DFT results

We ran transition-state theory on optB88-vdW//r2SCAN+rVV10 on bis(cyclopentadienyl)dihydridomolybdenum adsorbed on OH/NH-covered β-Si3N4(0001), with 6.0 OH nm⁻² and 6.0 NH nm⁻² (10 Pa gas pressure, 1.50 nm² cell) (remark: not checked against measurements; the slab has a lower form) and found that its log10 of the equilibrium fractional coverage by the intact molecule, ignoring reactions (250 °C) is -5.1. We ran transition-state theory on r2SCAN+rVV10 on tetrakis(dimethylamido)hafnium adsorbed on a full inhibitor layer of butylphosphonic acid (bound by BuPO3H2 → PC4H10O3* + H*; 3.8 per nm²), less one molecule per cell, on bare TiSi2(001) in the C54 phase (10 Pa gas pressure, 1.57 nm² cell) (remark: not checked against measurements; the slab has a lower form; with estimated vibrations) and found that its log10 of the equilibrium fractional coverage by the intact molecule, ignoring reactions (250 °C) is -8.4. When (tert-butylimido)tris(dimethylamido)tantalum adsorbed on amorphous SiO2 with 4.1 OH per 100 Å² of surface (10 Pa gas pressure, 1.45 nm² cell) is calculated with transition-state theory on ωB97M-V//r2SCAN+rVV10 (remark: not checked against measurements; one patch of a glass that a learned potential made; the slab has a lower form), the log10 of the equilibrium fractional coverage by the intact molecule, ignoring reactions (250 °C) is -3.5. When dichlorobis(cyclopentadienyl)hafnium adsorbed on a full inhibitor layer of aniline (bound by aniline → C6H6N* + ½ H2; 1.9 per nm²) on pristine Ru(0001) (10 Pa gas pressure, 1.57 nm² cell) is calculated with transition-state theory on rev-vdW-DF2//r2SCAN+rVV10 (remark: not checked against measurements; with estimated vibrations), the log10 of the equilibrium fractional coverage by the intact molecule, ignoring reactions (250 °C) is -5.7.